Within TASK, NaAgCdGeSe₄ (I4̄, tetragonal) (uniaxial strain ∥ [100]: +1%) is found to have a calculated direct band gap of 2.089 eV.

KAgAcScSe₄ (P2/m, monoclinic) was studied in r2SCAN, where its highest Gamma-point phonon wavenumber of the calculated cell equals 232.8 1/cm.

Within r2SCAN, CoRh₂Pt (I4̄m2, tetragonal) (remark: without LO-TO splitting) is found to have a top zone-centre optical mode of 241 1/cm.

BaGa₂Se₂Te₂ (Cccm, orthorhombic) was studied in vdW-DF3-opt1, where its average volume per atom equals 31.4 Å³/atom.

rhombohedral KNbO₃ (-2% (112̄0) biaxial strain) was studied in r²SCAN+D3(BJ) (remark: doubtful), where its static relative permittivity equals 127.0. As measured, unstrained KNbO3 (Amm2) has a static permittivity of 700 (293 K, approximate value).

MgRhAl (P6̄2m, hexagonal) was studied in PET-MAD-S 1.6 (machine-learned potential), where its compression modulus equals 106 GPa.

CaPdGaGe (R3m, rhombohedral) was studied in PET-MAD-S 1.6 (machine-learned potential), where its compression modulus equals 70 GPa.

Nb6CN2 (P312) was studied in HSE06, where its average volume per atom equals 13.4 Å³/atom.